Simulation summary

crystal	case	method	remark	result
YIr on diamond(110)	-	r2SCAN with HSE06 band edges	this method failed its lab check	n-type SBH 4.19 eV; p-type SBH 1.11 eV
Fe on an interstitial site at the interface of beta-Si$_3$N$_4$ with Si(111)	incorporated dose: 1.95x10^14 at/cm2	r2SCAN	another sort of site lies lower; energies inside the insulator are largely the cost of charging the slab; an idealized interface; this method failed its lab check	E$_{rel}$ of an interstitial in bulk Si vs. the main interface site 0.29 eV; relative energy of the interface interstitial (main interface site as zero) 0.00 eV; energy of the dopant on an interfacial N site with respect to the main interface site -0.43 eV; energy of an interstitial impurity in the bulk-like region of β-phase Si$_3$N$_4$ with respect to the main interface site 3.26 eV; energy cost of moving the impurity from the main interface site to a substitutional N site in the bulk of β-Si$_3$N$_4$ 2.97 eV
rhombohedral Ga$_2$O$_3$(0001) grown on Ti(0001), which rearranged	-	r2SCAN+rVV10	carriers leaked into the film; an idealized interface; this method failed its lab check	clamped-ion interfacial 1/C -0.1 m²/F; ΔEOT (frozen ions) 0.0 Å
PdSi(111)/trigonal La$_2$O$_3$(0001) contact	-	r2SCAN+rVV10 with HSE06 band edges	this method failed a lab check: a barrier's change between two metals on one substrate	n-type SBH 1.74 eV; p-type SBH 3.53 eV